Formula & System & Functional & Remark & Result \\
\hline
Ru(0001) with a quarter monolayer of atomic oxygen adsorbed at hcp hollows in a (2×2) arrangement & O atom (in O2Ru; bonded to Ru) of reacted RuO4 (split into O2Ru (on Ru) and 2 × O (on Ru)), coverage 0.99 per nm² & r2SCAN+rVV10 & other products may be lower & O-Ru bond distance 1.66 Å; z − z(top heavy atom of the adsorbate-free surface) 2.2 Å \\
(101)-oriented α-cristobalite SiO$_2$ with a single-silanol surface concentration of 4.9 × 10¹⁴ cm⁻² & C atom (in C3H9HfO3; bonded to 3 H and O; one of 3 alike) of the adsorbed product of the step O-H* + Hf(OMe)4 → O-Hf(OMe)3* + MeOH, coverage 0.61 per nm² & HSE06 ΔSCF on r2SCAN+rVV10 geometries & its lab check passed, but had no case like this; the product may have lower forms & carbon 1s ionisation energy referred to the adsorbate-free surface's vacuum level after calibration against a single measured line 292.04 eV \\
amorphous InGaZnO$_4$ (a-InGaZnO$_4$) & O atom (neighbours Ga at 1.80 Å (which has 4 O), Zn at 1.87 Å (4 O), In at 2.20 Å (6 O); 3.53 Å from the defect) at an O vacancy (charge 0; the missing O was bonded to 1 Ga and 2 Zn; nearest metals Zn at 1.8 Å, Zn at 2.4 Å, Ga at 3.5 Å, Zn at 3.6 Å and Zn at 3.6 Å) & r2SCAN & not checked against measurements; a learned potential made the glass; it may ionize in a larger cell; includes a lasting rearrangement of the glass; with the core hole its sign may differ & initial-state O 1s core-level binding energy shift relative to the O average in the defect-free film -0.51 eV; initial-state ΔBE(O 1s) vs. the same atom without the defect -0.70 eV \\
clean strained Si(001)-(2×1), ε$_∥$ = +1.5% & reaction Ge2H6(g) → GeH3* + GeH3* (dissociative adsorption; the two halves go to facing atoms of two dimer rows) at whichever two nearby dimer atoms give the lowest path (bare Si and bare Si), 2.44 nm² cell & r2SCAN+rVV10 & this method missed its lab check on barriers; a barrierless path may exist; a spin crossing wasn't calculated; the path was followed in a higher electronic state & E$_a$ (relative to the adsorbed state) 0.44 eV; transition-state energy relative to the separated reactants -0.07 eV; barrier for the reverse reaction 2.33 eV; energetic span of the reaction path (largest rise from any state to a later one) 0.44 eV \\